r2SCAN ΔSCF gives a Ga atom (with a share of the trapped electrons; neighbours O at 1.83, 1.83 and 2.00 Å; nearest metal Ga at 2.42 Å; 1.48 Å from the defect) at an O vacancy with one H 3.6 Å away (charge -1; as H on metal; the missing O was bonded to 2 Ga and 1 Zn; the metals nearest to the vacant site are Ga at 1.5 Å, Ga at 1.6 Å, Zn at 2.1 Å, Ga at 3.2 Å and Ga at 3.2 Å) in gallium zinc oxide (amorphous, 2 Ga per 1 Zn) (remark: not checked against measurements; a learned potential made the glass; metals trap two of the electrons; includes a lasting rearrangement of the glass; without the cell's charged background, about 0.2 eV higher per unit of positive charge) a Ga 2p core-level shift (CLS) from the mean Ga binding energy in the pristine film of -0.82 eV.
HSE06 ΔSCF on r2SCAN geometries predicts that a Ga atom (neighbours O at 1.86, 1.91, 1.98, 2.00 and 2.14 Å; nearest metal Ga at 2.81 Å; 3.72 Å from the defect) at an O vacancy (charge +2; the missing O was bonded to 1 In and 2 Ga; nearest metals Ga at 1.8 Å, In at 2.1 Å, Ga at 2.6 Å, Ga at 3.2 Å and In at 3.3 Å) in indium gallium oxide (amorphous, 1 In per 2 Ga) (remark: not checked against measurements; a learned potential made the glass; includes a lasting rearrangement of the glass; without the cell's charged background, about 0.2 eV higher per unit of positive charge) has a Ga 2p core-level shift (CLS) from the mean Ga binding energy in the pristine film of 0.73 eV.